We ran DFT (r2SCAN) on v_Zn⁰ in double perovskite Ba₂ZnOsO₆ (Zn-rich limit) and found that its formation energy before geometry optimization is 3.63 eV and its net moment change is -2 μB. We ran DFT (r2SCAN) on v_La⁰ in La₃NbO₇ (space group Cmcm, orthorhombic) (8g site at (0.23, 0.3, 0.25), under La-rich conditions) and found that its formation energy before geometry optimization is 15.34 eV and its net moment change is 1 μB. We ran DFT (r2SCAN) on v_As⁰ in copper(II) arsenate (space group P1̄, triclinic) (As-rich limit) and found that its formation energy before geometry optimization is 11.12 eV and its net moment change is 1 μB. When v_Cl⁰ in PbFCl-type lanthanum oxychloride (Cl-rich limit) is calculated with DFT (r2SCAN), the formation energy before geometry optimization is 4.69 eV and the net moment change is 1 μB. When v_S⁰ in HfSnS₃ (space group Pnma, orthorhombic) (S-rich growth conditions, 4c site at fractional coordinates (0.27, 0.25, 0.22)) is calculated with r2SCAN+rVV10, the formation energy before geometry optimization is 3.32 eV and the net moment change is 0.0 μB. We ran DFT (r2SCAN) on v_Fe⁰ in Mn₂FeAl₃ (space group P4/mmm, tetragonal) (Fe-rich limit) and found that its formation energy before geometry optimization is 1.06 eV and its net moment change is 3.9 μB. We ran DFT (r2SCAN) on a neutral Nb vacancy in NbAs (space group I41md) (Nb-rich) and found that its formation energy before geometry optimization is 3.85 eV and its net moment change is 0.0 μB. We ran DFT (r2SCAN) on v_B⁰ in yttrium borate (space group Cmcm, orthorhombic) (B-rich growth conditions, 4c site at fractional coordinates (0, 0.42, 0.25)) and found that its formation energy before geometry optimization is 11.42 eV and its net moment change is 1 μB.